Formula	Symmetry	System	Method	Remark	Result
InP	-	copper-for-indium substitution (CuIn), charge -2, defect conc. 1E20 cm-3, w/o free-carrier scattering	r2SCAN + T-matrix and Boltzmann transport	this method missed its lab check on dopants that give free carriers; the defect's scattering is probably a little low; the change in the bonds probably reaches beyond the atoms calculated	mean inverse phonon lifetime at 0.5 THz from defect-induced force-constant changes alone 0.0095 ns⁻¹; mean inverse phonon lifetime at 1 THz from defect-induced force-constant changes alone 0.31 ns⁻¹; mean inverse phonon lifetime at 1.5 THz from defect-induced force-constant changes alone 2.8 ns⁻¹; mean inverse phonon lifetime at 2 THz from defect-induced force-constant changes alone 20 ns⁻¹; mean inverse phonon lifetime at 3 THz from defect-induced force-constant changes alone 27 ns⁻¹
SiO2 (amorphous, 1.4 free OH/nm²)	-	one impact of a neutral 15 eV Ar atom, incident along the normal, aimed at a point 0.1 Å from the highest Si atom, on a line that passes 1.28 Å from O at the top and 1.96 Å from H 0.1 Å above the top, slab at 0 K, depths below the host's highest atom, negative above it	r2SCAN molecular dynamics	one trajectory, not a mean; a learned potential made the glass	increase in potential energy at t = 1.3 fs -0.02 eV; increase in potential energy at t = 8.8 fs 0.11 eV; increase in potential energy at t = 16.3 fs 1.13 eV; increase in potential energy at t = 25.3 fs 4.33 eV; increase in potential energy at t = 35.8 fs 7.45 eV; increase in potential energy at t = 40.3 fs 7.95 eV
(CH3)3CNH* dissociation into CH3C(CH3)NH* and CH3* on the N/Ti-terminated TiN(100) surface	-	-	harmonic transition-state theory on optB88-vdW//rev-vdW-DF2	the same calculation in rev-vdW-DF2 missed its lab check on barriers	lg(k_fwd/s⁻¹) at 200 °C -2.7; lg(k_fwd/s⁻¹) at 300 °C 0.1; lg(k_fwd/s⁻¹) at 400 °C 2.0; common logarithm of the rate constant of the back reaction in s⁻¹ per site, at 300 °C and unit coverages 3.3
GaSb	F-43m	perfect 60° dislocation, Burgers vector 1/2⟨110⟩, line along ⟨110⟩, glide plane (111), core structure: glide set, with a 5/7 ring and a single period, dipole array with cores 21 Å apart	dielectric-dependent r2SCAN hybrid on r2SCAN geometries	the same calculation in HSE06 missed its lab check	E_HOMO − E_VBM(bulk) over both dislocation cores, with bulk E_g = 0.7 eV 0.13 eV; lowest empty electronic level of the two cores, referenced to the bulk E_v (E_g,bulk = 0.7 eV) 0.48 eV
R3m-phase InGaZnO4 doped on the Zn site at La/(La + Zn) = 25 at.% (3.1×10²¹ La atoms/cm³)	-	gallium and zinc occupying different crystal layers, neutral dopant superlattice, r2SCAN cell parameters of the undoped host, SOC excluded	r²SCAN	the same calculation in HSE06 missed its lab check	optical bandgap increase with E_F raised rigidly in the undoped host bands to give the same electron count 1.984 eV; optical effective mass m*_opt from rigidly filling the undoped host's conduction band with as many electrons 0.659 m0; unscreened plasma energy E_p for an equal density of conduction electrons in the frozen band structure of the undoped crystal 2.53 eV
Mo(OH)Cl4 adsorbate on Mo3Si(110), Si-terminated	-	-	rev-vdW-DF2	-	shortest Mo-Si distance (adsorbate Mo, surface Si) 2.72 Å; shortest Mo_ads–Mo_surf distance 2.75 Å; shortest Cl-Mo distance (adsorbate Cl, surface Mo) 2.55 Å; shortest Cl-Si distance (adsorbate Cl, surface Si) 2.28 Å; shortest O-Si distance (adsorbate O, surface Si) 1.76 Å; length of the longest Mo-Cl bond within the adsorbed species 2.50 Å
β-Si3N4	P63/m	oxygen–phosphorus complex (O_i–P_Si), charge -1, atom: O with 1 P at 1.49 Å, part of the defect	r²SCAN	-	ground-state Bader charge of O -1.52 e
the gas-phase ion-pair formation e⁻ + SiEt(NMe2) → Si(NMe2)⁺ + C2H5⁻ + e⁻	-	-	B2GP-PLYP-D3(BJ)//ωB97X-D3(BJ)	not checked against measurements	thermochemical threshold at 0 K 9.48 eV
H-adsorbed W(110) (θ = 28.3 H/nm², initially adsorbate-free surface)	-	0.85 nm^2 surface supercell	r2SCAN+rVV10	-	total number of ruptured back bonds in the cell 0.0
Cl-covered Ge(110)	-	reaction GeH4(g) + Cl* → GeH3* + HCl(g) (exchange with a surface group; the two bonds swap partners) at a surface Ge atom, 1.36 nm² cell	transition-state theory on HSE06-D3(BJ)//r2SCAN+rVV10	not checked against measurements; includes the strain of a crowded layer	lg(r/s⁻¹) per free surface site, gas → TS, 1 Torr, 300 °C -17.5; lg(r/s⁻¹) per free surface site, gas → TS, 1 Torr, 400 °C -14.5; lg(r/s⁻¹) per free surface site, gas → TS, 1 Torr, 500 °C -12.2; log10 of the surface reaction rate constant in s⁻¹, starting from the adsorbed state, at 300 °C -10.4
Be	P63/mmc	slip by 1/3[-12-10] on (10-11)	LDA on r2SCAN geometries	not checked against measurements	unstable stacking fault energy γ_usf with relaxation only normal to the slip plane 1818 mJ/m²
gas-phase ligand-exchange reaction Ir(CH2CHCH2)(CO)3 + BH3 → IrH(CO)3 + BH2CH2CHCH2	-	-	transition-state theory with Eckart tunneling on ωB97M-V//ωB97X-D3(BJ)	not checked against measurements; a lower saddle may exist	log10 of the ratio of reaction rate to collision rate at 100 °C in the high-pressure limit -8.6; log10 of the ratio of reaction rate to collision rate at 200 °C in the high-pressure limit -7.4; log10 of the ratio of reaction rate to collision rate at 300 °C in the high-pressure limit -6.6; log10 of the ratio of reaction rate to collision rate at 400 °C in the high-pressure limit -6.0